the aqueous half-reaction [SbF3(OH)3]⁻ + 2 H⁺ + 2 e⁻ ⇌ [SbF3(OH)]⁻ + 2 H2O
functional: ωB97M-V/SMD//B3LYP-D4 with no outer waters
remark: this method missed its lab check; the method's mean absolute error on like measurements is 0.49 V
standard reduction potential vs SHE: 0.56 V

aqueous half-reaction [FeCl3(H2O)3] + e⁻ ⇌ [FeCl3(H2O)3]⁻
functional: ωB97M-V/SMD//B3LYP-D4 with 12 explicit outer waters
remark: the method's mean absolute error on like measurements is 0.19 V
standard reduction potential vs SHE: 0.90 V